* alpha-Al2O3 [R-3c], interstitial Mg: r2SCAN meta-GGA binding energy of a single interstitial Mg atom -10.22 eV, insertion voltage for a single Mg atom -5.11 V, partial atomic volume of a single added Mg atom 25.5 Å^3, change in total magnetization of the cell upon insertion of one Mg atom 0.00 μ_B
* CeMn2Ge4O12 [P4/nbm], interstitial Mg: r2SCAN+U (remark: with one Mn atom pushed out of its site, may include the filling of a band, with the framework broken) binding energy of a single interstitial Mg atom 3.68 eV
* Ca1 Ni1 O9 P2 V1 [Pnma], Mg at an interstitial site: r2SCAN+U binding energy of a single interstitial Mg atom 2.07 eV, insertion voltage for a single Mg atom 1.04 V, partial atomic volume of a single added Mg atom 21.7 Å^3, change in total magnetization of the cell upon insertion of one Mg atom 0.00 μ_B
* S7 Sc5 [C2/m], Mg at an interstitial site: DFT (PBEsol) (remark: sensitive to the k-mesh) binding energy of a single interstitial Mg atom -0.93 eV, insertion voltage for a single Mg atom -0.47 V